Compound	Case	Method	Remark	Result
uncovered (0001) face of ruthenium	band of the Zn-C stretch of CH2 bonded to C and Zn (one mode per cell) at the reacting site before the step ZnEt* → Zn* + Et* (earlier: ZnEt2 dissociates at its bond to Et), A_cell = 1.0 nm²	DFT (PBEsol)	such values missed their lab check in r2SCAN+rVV10	ν̃_harm 503 cm-1
silicon-I	Sn_Si-Co_i complex, charge +1, spin 1, about C2v symmetry, nucleus: Si with 4 Si at 2.35 to 2.39 Å and 1 Co at 2.40 Å, 2.4 Å from the atom with the most spin, mean of 2 alike	PBEsol on HSE06 geometries	the isotropic part lacks core polarization	isotropic hyperfine constant a(²⁹Si) -3.03 MHz; b(²⁹Si) (A∥ = a + 2b) 2.13 MHz